Within r2SCAN, NaMoGa$_{2}$F$_{6}$ (Fm$\bar{3}$m) is found to have a largest single-site spin moment (m$_{max}$) of 1.945 μ_B.

Within HSE06, LaOsH$_{6}$ (R$\bar{3}$m) (remark: doubtful: the result may have an error that comes from the set-up or the analysis) is found to have a largest single-site spin moment (m$_{max}$) of 0.452 μ_B.

Within HSE06, NiGa2S4 (C2/m) (-1.5% uniaxial strain along [010]) is found to have a largest single-site spin moment (m$_{max}$) of 1.553 μ_B.

Ba$_{3}$CoO$_{6}$ (C2/m) (lattice fixed to that of Ba$_{3}$IrO$_{6}$) was studied in r2SCAN (remark: doubtful: two programs disagree under PBEsol), where its largest single-site spin moment (m$_{max}$) equals 1.825 μ_B.

InFeB$_{2}$O$_{6}$ (R$\bar{3}$) was studied in LDA+U (remark: not the ground state), where its largest single-site spin moment (m$_{max}$) equals 4.304 μ_B.

Within r2SCAN0, BaCo$_{2}$F$_{6}$ (P$\bar{3}$1m) (under uniaxial strain of +1.6% in the [11$\bar{2}$0] direction) is found to have a largest single-site spin moment (m$_{max}$) of 2.818 μ_B.

Mg2Mn2SeTe3 (P-4m2) (on the lattice of Mg2Zn2SeTe3) was studied in AM05, where its largest single-site spin moment (m$_{max}$) equals 4.232 μ_B.

Ba$_{2}$VO$_{4}$ (I4/mmm) ((100)-plane biaxial strain: +2%) was studied in HSE06, where its largest single-site spin moment (m$_{max}$) equals 0.847 μ_B, its strain energy per atom equals 6.643 meV per atom and its mean in-plane stress (negative in compression) equals 3.355 GPa.

Within vdW-DF-C09, CuSiO$_{3}$ (Pmma) ((001)-plane biaxial strain: -0.5%) (remark: not the ground state) is found to have a largest single-site spin moment (m$_{max}$) of 0.612 μ_B.

Within PBEsol, CsRb$_{3}$Fe$_{2}$O$_{4}$ (Amm2) (remark: doubtful: two programs disagree under PBEsol) is found to have a largest single-site spin moment (m$_{max}$) of 2.955 μ_B.

Within MN15-L, VSeBr (P2$_{1}$/m) (6 GPa) is found to have a largest single-site spin moment (m$_{max}$) of 2.144 μ_B.

CuAgSe$_{4}$O$_{10}$ (P$\bar{1}$) was studied in LDA+U, where its largest single-site spin moment (m$_{max}$) equals 0.000 μ_B.

SrVF6 (R-3m) was studied in PBEsol+U, where its largest single-site spin moment (m$_{max}$) equals 0.973 μ_B.

KOsF$_{6}$ (R$\bar{3}$) was studied in HSE06, where its largest single-site spin moment (m$_{max}$) equals 1.726 μ_B.

Cs2LiMoF6 (Fm-3m) was studied in PBEsol+SOC, where its largest single-site spin moment (m$_{max}$) equals 2.500 μ_B and its maximum absolute site-resolved orbital moment m$_{orb}$ equals 0.078 μ_B.

AgCuF$_{6}$ (R$\bar{3}$) was studied in r2SCAN, where its largest single-site spin moment (m$_{max}$) equals 1.069 μ_B.

CuZnSn$_{2}$O$_{6}$ (R3) was studied in TASK, where its largest single-site spin moment (m$_{max}$) equals 0.684 μ_B.

Within LC-ωPBE, MoBr$_{3}$ (C2/m) (lattice fixed to that of MoCl$_{3}$) is found to have a largest single-site spin moment (m$_{max}$) of 2.111 μ_B.

NaGdSe$_{2}$ (R$\bar{3}$m) was studied in HSE06+SOC, where its largest single-site spin moment (m$_{max}$) equals 6.827 μ_B and its maximum absolute site-resolved orbital moment m$_{orb}$ equals 0.010 μ_B.

Within HSE03, AgCuFe$_{2}$O$_{4}$ (P$\bar{6}$m2) (remark: doubtful: the run may have ended in a false, metastable or unconverged electronic or spin state) is found to have a largest single-site spin moment (m$_{max}$) of 0.977 μ_B.

Cs$_{2}$KMoBr$_{6}$ (Fm$\bar{3}$m) was studied in LDA, where its largest single-site spin moment (m$_{max}$) equals 2.045 μ_B.

half-Heusler ErPtSb was studied in HSE06, where its largest single-site spin moment (m$_{max}$) equals 3.018 μ_B.

Ag$_{2}$MnGeS$_{4}$ (I$\bar{4}$) was studied in HISS, where its largest single-site spin moment (m$_{max}$) equals 4.515 μ_B.

ZrVBr$_{6}$ (P$\bar{3}$1m) was studied in PBEsol+SOC, where its largest single-site spin moment (m$_{max}$) equals 2.363 μ_B and its maximum absolute site-resolved orbital moment m$_{orb}$ equals 0.006 μ_B.